DFT results

- magnesium zinc beryllium telluride MgZn2Be2Te5 (space group C2): r2SCAN+rVV10 mass density 5.06 g/cc, formation energy with respect to competing phases 24 meV/atom, crystal binding energy relative to isolated atoms 3.13 eV atom⁻¹